At the r2SCAN+rVV10 level, Sr2LaSe3 in P-3m1 shows a formation energy from the elements of -2.31 eV/atom.